calcium aluminum oxide (Ca3AlO) in Pm-3m, uniaxially strained by +0.5% along [110]; HSE06; computed E_gap 0.00 eV